Simulation summary

With PBEsol, we obtain for PdLi₈ (I4/mmm) an electronic DOS in a window of about ±0.2 eV centered on the Fermi energy of 0.396 states/eV per atom. With AM05, we obtain for FeNi₅ (P4/mmm) an electronic DOS in a window of about ±0.2 eV centered on the Fermi energy of 1.312 states/eV per atom, a spin polarization near the Fermi level of -72.59 % and a maximum atom-resolved spin moment of 2.552 μ_B. With PBEsol, we obtain for Fe5Co2Pt (R3m) (on the lattice of Fe5Co2Ni) an electronic DOS in a window of about ±0.2 eV centered on the Fermi energy of 0.985 states/eV per atom, a spin polarization near the Fermi level of -40.86 % and a maximum atom-resolved spin moment of 2.621 μ_B. Calculations on Hf₅RhRu₄ (P4/mmm) ((001)-plane biaxial strain: -1%) with r²SCAN (remark: doubtful) yield an electronic DOS in a window of about ±0.2 eV centered on the Fermi energy of 0.336 states/eV per atom and an energy difference ΔE with respect to the unstrained lattice of 4.901 meV atom⁻¹.